First-principles data

When holes in RhAsTe in P2_13, cubic is calculated with r2SCAN with spin–orbit coupling (remark: The undoped crystal's own electrons and holes change the coefficient by 10 μV/K or more up to 10¹⁸ per cm³ at 600 K and up to 10¹⁹ at 900 K, and the second set's often at heavier doping and lower temperature too. Those values hang on the gap, and on giving electrons and holes the same relaxation time. r2SCAN usually makes a gap too narrow. HSE06 gives these bands a gap of 0.96 eV), the absolute Seebeck coefficient S(T = 900 K) at doping level N = 1e+18 cm⁻³ is 225 μV K⁻¹, the absolute Seebeck coefficient S(T = 900 K) at doping level N = 1e+19 cm⁻³ is 373 μV K⁻¹, the absolute Seebeck coefficient S(T = 900 K) at doping level N = 1e+20 cm⁻³ is 306 μV K⁻¹ and the absolute Seebeck coefficient S(T = 900 K) at doping level N = 1e+21 cm⁻³ is 134 μV K⁻¹. When CB electrons in SnAlAgS4 in Imma, orthorhombic is calculated with r2SCAN with spin–orbit coupling (remark: The undoped crystal's own electrons and holes change the coefficient by 10 μV/K or more up to 10¹⁸ per cm³ at 900 K, and the second set's often at heavier doping and lower temperature too. Those values hang on the gap, and on giving electrons and holes the same relaxation time. r2SCAN usually makes a gap too narrow. HSE06 gives these bands a gap of 1.41 eV), the highest power factor normalised by the relaxation time at 300 K with a Seebeck coefficient of magnitude no less than 100 microvolts per K is 1.9 ×10¹⁰ W/(m K² s), the highest power factor normalised by the relaxation time at 600 K with a Seebeck coefficient of magnitude no less than 100 microvolts per K is 5.1 ×10¹⁰ W/(m K² s) and the highest power factor normalised by the relaxation time at 900 K with a Seebeck coefficient of magnitude no less than 100 microvolts per K is 28 ×10¹⁰ W/(m K² s). We ran r2SCAN on Cs3Al2F9 in P63/mmc and found that its position of the strongest infrared absorption band is 658 cm^-1, its intensity of the strongest IR band is 1629 km/mol, its summed IR intensity ΣI_IR is 3362 km/mol and its ωLO,max is 720 cm^-1. We ran r2SCAN+rVV10 on Tb2BaS4 in Pnma, orthorhombic (at 600 K) and found that its frequency ω at which the normalized cumulative κL of 100 nm grains reaches 50% is 51 cm^-1 and its frequency ω at which the normalized cumulative κL of 100 nm grains reaches 90% is 109 cm^-1.